crystal  system  functional  mean separation of the defect's carbon atom from 3 neighbouring nitrogen atoms [Å]
zinc-blende BN  B-site C, q = -1, point group Cs  RPBE at r²SCAN's lattice  1.485